Computed values

Within r²SCAN, the (010) surface of HfZrGe2 [Pmc21] (16.0 Å film) is found to have an electronic density of states near the Fermi level (within about 0.2 eV) of 0.587 states/eV per atom.

Within HSE06, rhombohedral Sr$_3$Ca$_5$ [R-3m, #166] is found to have an electronic density of states near the Fermi level (within about 0.2 eV) of 0.957 states/eV per atom.

Within GGA-PBEsol, the (101) surface of tetragonal V$_2$MoRu$_3$ [P4/mmm, #123] (11.1 Å film) is found to have an electronic density of states near the Fermi level (within about 0.2 eV) of 0.801 states/eV per atom, a spin polarisation of the electronic states near the Fermi level of 13.24 % and a maximum atom-resolved spin moment of 1.284 Bohr magnetons.

The (100) surface of Hf5TiN5 [C2/m] (4.7 Å film) was studied in optB88-vdW, where its electronic density of states near the Fermi level (within about 0.2 eV) equals 0.664 states/eV per atom.